With r²SCAN, we obtain for an O atom (neighbours Ga at 1.82 Å (which has 4 O), Ga at 1.85 Å (3 O), Ga at 2.18 Å (5 O); 2.17 Å from the defect) at an O vacancy with one H 3.4 Å away (charge 0; as H on metal; the missing O was bonded to 3 Ga; the metals nearest to the vacant site are Ga at 2.2 Å, Ga at 2.4 Å, Ga at 2.6 Å, Ga at 3.1 Å and Ga at 3.3 Å) in non-crystalline Ga2O3 (remark: a learned potential made the glass; this form is never the stable one in HSE06) a s-projected atomic spin population (PAW sphere) of 0.005 electrons and an atomic p spin population (PAW sphere) of 0.051 electrons.